PET-OMat-S (machine-learned potential) predicts that Ag2 Ni1 Sn1 (Pm) (+2.25% biaxial strain in (001), no Poisson relaxation) has an E(ε) − E(0) of 9.596 meV atom⁻¹ and a mean in-plane stress (negative in compression) of 3.691 GPa. GGA-PBE predicts that Al3 As2 In3 Sb4 (Cm) (ε = +2.25% along [001], all other strain components zero) has an E(ε) − E(0) of 3.939 meV atom⁻¹ and a uniaxial tensile stress (negative in compression) of 1.791 GPa. GGA-PBE predicts that ordered Mg0.5Cd0.5S0.5Te0.5 (R3m) ((11-20) biaxial strain, ε = +1%) has an E(ε) − E(0) of 1.163 meV atom⁻¹ and a mean in-plane stress (negative in compression) of 0.715 GPa. r²SCAN gives N1 Ru1 W1 (P4/nmm) (+2.4% axial strain in the [100] direction) (remark: doubtful) an E(ε) − E(0) of 9.837 meV atom⁻¹. GGA-PBE predicts that Al3 La2 O9 Y1 (P4/mmm) ((001) biaxial strain, ε = +1.5%) has an E(ε) − E(0) of 5.409 meV atom⁻¹ and a mean in-plane stress (negative in compression) of 5.213 GPa. PET-MAD-S 1.6+D3(BJ) (machine-learned potential) predicts that β-SiBr4 (+1.5% axial strain in the [001] direction) has an E(ε) − E(0) of 0.226 meV atom⁻¹ and a uniaxial tensile stress (negative in compression) of 0.135 GPa. MACE-MPA-0+D3(BJ) (machine-learned potential) gives HgO (P3221) (-0.75% uniaxial strain along [1-100]) an E(ε) − E(0) of 0.141 meV atom⁻¹ and a uniaxial tensile stress (negative in compression) of -0.360 GPa. PBE+D3 gives Cd1 O3 Zn2 (Cm) (-1.5% axial strain in the [100] direction) an E(ε) − E(0) of 0.747 meV atom⁻¹ and a uniaxial tensile stress (negative in compression) of -1.209 GPa. LDA predicts that Pb1 S1 Se1 Sn1 (Pmm2) ([100], [010] shear strain component = +2.4%) (remark: doubtful) has an E(ε) − E(0) of 0.711 meV atom⁻¹ and a shear stress component of 0.391 GPa. PET-OMat-S (machine-learned potential) gives ordered Ta0.5Nb0.5C (P-6m2) (+2.25% biaxial strain in (10-10), no Poisson relaxation) an E(ε) − E(0) of 23.30 meV atom⁻¹ and a mean in-plane stress (negative in compression) of 13.56 GPa. EAM (force field) gives TiMo6Al (Pm-3) (+3% uniaxial strain along [111], other dimensions held) an E(ε) − E(0) of 14.96 meV atom⁻¹ and a uniaxial tensile stress (negative in compression) of 9.586 GPa. rigid-ion Morse (force field) gives reidite (ZrSiO4) (I41/a) (+1% biaxial strain in (001), no Poisson relaxation) an E(ε) − E(0) of 4.370 meV atom⁻¹ and a mean in-plane stress (negative in compression) of 6.860 GPa.